Computed values

- HfFeSi (space group P4/nmm): HISS lowest zone-center optical phonon frequency (negative if imaginary) 102.3 cm⁻¹
- SnHgS2 (space group P-3m1): r2SCAN lowest zone-center optical phonon frequency (negative if imaginary) 16.45 cm⁻¹
- Cu₂Ga₄AsPSe₄ (space group C222): PET-OMAD-S (machine-learned potential) lowest zone-center optical phonon frequency (negative if imaginary) 60.00 cm⁻¹
- C₁₃P₂ (space group R-3m): PET-MAD-S 1.6 (machine-learned potential) lowest zone-center optical phonon frequency (negative if imaginary) 333.0 cm⁻¹
- Ag₂NiSn (space group P4/nmm): HSE06 (remark: doubtful: it relaxed to a cell whose proportions differ from the given one's by over 8%) lowest zone-center optical phonon frequency (negative if imaginary) 59.52 cm⁻¹
- CrRh (space group Pmma): PBEsol lowest zone-center optical phonon frequency (negative if imaginary) -34.41 cm⁻¹
- IrSeSO₈ (space group Cm): MACE-MPA-0+D3(BJ) (machine-learned potential) lowest zone-center optical phonon frequency (negative if imaginary) 44.41 cm⁻¹
- Fe₂CoB₂ (space group Immm): SevenNet-0 (machine-learned potential) lowest zone-center optical phonon frequency (negative if imaginary) 192.2 cm⁻¹
- hexagonal close-packed elemental ruthenium, under biaxial strain of -0.8% in the (0001) plane: EAM (force field) lowest zone-center optical phonon frequency (negative if imaginary) 151.6 cm⁻¹
- C₃S₈ (space group P-1): rVV10 lowest zone-center optical phonon frequency (negative if imaginary) 37.90 cm⁻¹
- Cu₅CoPd₃Pt (space group Pmm2): MACE-MPA-0 (machine-learned potential) lowest zone-center optical phonon frequency (negative if imaginary) 48.71 cm⁻¹
- Mg₂PbZnS₄ (space group P3m1): MACE-MPA-0 (machine-learned potential) lowest zone-center optical phonon frequency (negative if imaginary) 13.85 cm⁻¹
- Hg₂Zn₃S₅ (space group R3m): PBEsol lowest zone-center optical phonon frequency (negative if imaginary) 22.56 cm⁻¹
- LiOsP₂O₆ (space group R3m): SevenNet-0 (machine-learned potential) lowest zone-center optical phonon frequency (negative if imaginary) -35.09 cm⁻¹
- Sc2Cu2Al2InSn (space group Cmmm): PET-MAD-S 1.6 (machine-learned potential) lowest zone-center optical phonon frequency (negative if imaginary) 68.09 cm⁻¹
- Hf₆MoCo₅ (space group Immm): SevenNet-0 (machine-learned potential) lowest zone-center optical phonon frequency (negative if imaginary) -52.80 cm⁻¹